Calculated properties

crystal & symmetry & functional & remark & result \\
\hline
RbTlFeBr4 & P21 & r2SCAN+U+rVV10 shifted to the HSE06 gap & - & direct optical absorption onset E_onset at 1 μm⁻¹ 3.78 eV; theoretical absorption threshold measured from the band-gap energy 0.36 eV; direct optical absorption onset E_onset at 10 μm⁻¹ 4.86 eV; direct optical absorption coefficient α at λ = 589 nm 0.00 per μm; η_max of an ideal 0.5 μm thick solar cell (direct transitions only) 0.6 % \\
Au3GaAl2 & P21/m & r2SCAN & - & shear modulus 41.3 GPa; Young's modulus of elasticity 110 GPa; negative ratio of transverse to axial strain 0.34; ρ_calc 11.5 g cm⁻³; inverse volume compressibility 108 GPa; universal anisotropy 1.5 \\
BaAg6Te4 & Cm & r2SCAN+rVV10 & - & zz component of the Ba electric-field-gradient tensor in its principal axis system 4.35 ×10²¹ V/m²; η of the EFG at Ba 0.40; unsigned quadrupole coupling constant (QCC) of Ba 24.8 MHz; highest NQR transition frequency for Ba 12.7 MHz \\
MgAg12Ga3 & P4/mmm & r2SCAN & metallic, and in good metals electrons carry most of the heat & Pugh's ratio B/G 4.37; longitudinal wave speed cL 3.64 km/s; transverse speed of sound 1.53 km/s; average sound velocity 1.73 km/s; Debye temperature (ΘD) 200 K; κ_min 0.56 W/(m K) \\